Compound	Space group	System	Functional	Remark	Result
SnAgBa	#198	-	SevenNet-0 (machine-learned potential)	-	lowest ω_opt(Γ) (< 0 if imaginary) 22.79 cm⁻¹
ZnZr8N4	#2	neutral missing zirconium atom (V_Zr) (site 2 of 2), supercell of 26 atoms	DFT-HSE06	-	N(E) within ~0.4 eV of EF 0.440 states/eV per atom
Pd2Pt3Fe4	#12	(100) surface, slab thickness = 8.0 Å	HSE12s	doubtful	degree of spin polarisation around EF -23.08 %
In2La3Ge	-	film, in (10-10) orientation,, film thickness ~9 Å, plane indexed on the ordered lattice, Ga replacing the outermost In atoms	AM05	-	N(E) within ~0.2 eV of EF 0.716 states/eV per atom
α-V2O5	Pmmn	(100) surface, 7.1 Å film	DFT (LDA)	-	ionization potential 7.88 eV
V3Al	Pm-3n	Re substituting for Al, 1 in 8	DFT-PBEsol	-	N(E) within ~0.4 eV of EF 1.325 states/eV per atom
Au2CoSc3	#123	neutral antisite gold on the scandium sublattice (Au_Sc) (14-fold site), supercell of 24 atoms	BEEF-vdW	-	N(E) within ~0.4 eV of EF 0.663 states/eV per atom; degree of spin polarisation around EF 5.24 %; net spin magnetisation per cell 1.942 μB; largest local magnetic moment (spin contribution) 0.896 μB
SnTi4C2P	#187	substitutional tantalum on the titanium site (Ta_Ti) (site 2 of 2), 1 of 16 replaced	DFT-r2SCAN	-	substitution energy E_sub 0.48 eV
MoNb	#221	substitutional hafnium on the niobium site (Hf_Nb), 12.5% Hf substitution	DFT-PBEsol	-	N(E) within ~0.4 eV of EF 0.789 states/eV per atom
Ni5PtCoFe	#123	neutral missing iron atom (V_Fe), supercell of 32 atoms	DFT-PBEsol	-	N(E) within ~0.4 eV of EF 1.229 states/eV per atom; degree of spin polarisation around EF -55.32 %; net spin magnetisation per cell 29.48 μB; largest local magnetic moment (spin contribution) 2.819 μB
CrCuSrAs2	#119	-	DFT-PBEsol	-	stiffness matrix element C13 50.31 GPa; stiffness matrix element C33 71.97 GPa; stiffness matrix element C44 28.65 GPa; largest local magnetic moment (spin contribution) 2.738 μB; Hill-averaged Poisson ratio 0.307; speed of sound (longitudinal, polycrystalline) 4.102 km s⁻¹
Y4Ag2InGa	R-3m	(11-20) surface, 10.2 Å film	DFT-r2SCAN	-	electron work function 3.63 eV
Zr2N2Se	#194	substitutional phosphorus on the nitrogen site (P_N), 1 of 16 replaced	PET-OMat-S (machine-learned potential)	-	substitution energy E_sub 3.79 eV
Al5Rh2	#194	substitutional silver on the rhodium site (Ag_Rh) (9-fold site), 1 of 8 replaced	mTASK	-	N(E) within ~0.4 eV of EF 0.218 states/eV per atom
RbIO2F2	#29	(100) surface, slab thickness = 12.7 Å	GAM	doubtful: it includes the strain energy of another functional's geometry	surface energy 0.22 J m⁻²
Al3ScTe6	#146	-	SCAN+rVV10	-	conduction-band effective mass 0.36 mₑ
RuSc2GeSi	#12	(010) surface, slab thickness = 4.0 Å	PET-OMat-S (machine-learned potential)	-	surface energy 1.74 J m⁻²
BiSc2SbO8	#71	-	DFT (LDA)	-	mean atomic volume 12.0 Å³ per atom
K2FrF3	#164	substitutional barium on the francium site (Ba_Fr), 1 of 9 replaced	r2SCAN-L	doubtful	net spin magnetisation per cell 0.500 μB; largest local magnetic moment (spin contribution) 0.020 μB
GaEu	#12	(001) surface, slab thickness = 10.5 Å	DFT-HSE06	doubtful: it includes the strain energy of another functional's geometry	surface energy 0.49 J m⁻²
cubic antiperovskite Ca3GeO	-	substitutional tungsten on the calcium site (W_Ca), 1 of 24 replaced	mBEEF	doubtful: it includes the strain energy of another functional's geometry	substitution energy E_sub 5.90 eV
Bi2InPd6	#189	(10-10) surface, slab thickness = 6.5 Å	DFT-HSE06	doubtful: it includes the strain energy of another functional's geometry	surface energy 0.97 J m⁻²
chalcopyrite ZnSnP2	I-42d	Br substituting for P, 25% Br	DFT-HSE06	-	unit-cell parameter c 10.90 Å; mean distance between the dopant and its 4 nearest neighbours 2.890 Å; per-atom volume change ΔV/V0 3.319 %
Sb4ScBi3Se6Te6	#6	-	HSE06+D3	-	mean atomic volume 30.2 Å³ per atom
La4SnPTe2	P2/m	neutral La vacancy (next to 2 P, 1 Sn and 3 Te), 32-atom cell	DFT-r2SCAN	-	average outward movement of the atoms coordinating the defect site 0.098 Å; maximum atomic displacement in the host lattice 0.235 Å
ScAu2Zn2Ga	P-3m1	-	DFT-PBEsol	-	N(E) within ~0.2 eV of EF 0.373 states/eV per atom
Zn2Cu9Ge	#123	neutral missing germanium atom (V_Ge), relative to the pure elements, supercell of 48 atoms	DFT-HSE06	doubtful: it includes the strain energy of another functional's geometry	defect formation enthalpy ΔHf 0.81 eV
Ag15In4Sb	P4/mmm	-	WC	-	N(E) within ~0.4 eV of EF 0.301 states/eV per atom
CdAuKSe2	#2	neutral native gold interstitial (Au_i), relative to the pure elements, supercell of 30 atoms	r2SCAN+SOC	doubtful: it includes the strain energy of another functional's geometry	defect formation enthalpy ΔHf 1.81 eV
ordered PbS0.5Se0.25Te0.25	#12	(100) surface, slab thickness = 21.1 Å	PET-OMat-S (machine-learned potential)	-	surface energy 0.39 J m⁻²
CuYbSb	#194	substitutional silver on the copper site (Ag_Cu), 1 of 8 replaced	DFT-r2SCAN	-	substitution energy E_sub 0.20 eV
SnZnYb	#186	(11-20) surface, slab thickness = 9.2 Å	DFT-PBEsol	-	surface energy 1.12 J m⁻²